Calculated properties

Formula & Symmetry & Theory & net spin moment [μ_B/atom] \\
\hline
PuBrCl$_{3}$ & Cmcm, No. 63 & r²SCAN+rVV10 & 0.8 \\